| formula | system | theory | remark | nuclear quadrupole coupling constant C_Q of ¹⁷O [MHz] | quadrupolar asymmetry |
|---|---|---|---|---|---|
| low-density amorphous InGaZnO4 (5.24 g/cm³) | O atom (bonded to 1 Ga and 3 Zn; 3.46 Å from the defect) at interstitial H (charge -1; as a hydroxyl; nearest metals Ga at 2.5 Å, In at 2.8 Å, Zn at 3.1 Å, Ga at 3.2 Å and Zn at 5.4 Å) | DFT-r2SCAN | such values missed their lab check; a learned potential made the glass; it may ionize in a larger cell; metals trap two of the electrons, and in HSE06 such forms are almost never as stable as charge +1; includes a lasting rearrangement of the glass | 3.67 | 0.82 |